Compound & Symmetry & Method & Volume after relaxation with a machine learning potential [Å^3/atom] & ML-potential energy of formation for structures optimised with the same potential [eV/atom] & Formation energy with respect to competing phases, with relaxations and energies from the same ML interatomic potential [meV per atom] \\
\hline
trigonal NbZr$_{2}$CN$_{2}$ & P$\bar{3}$m1 & the learned potential PET-MAD, at its own relaxed structure and not DFT's & 11.96 & -1.390 & 121 \\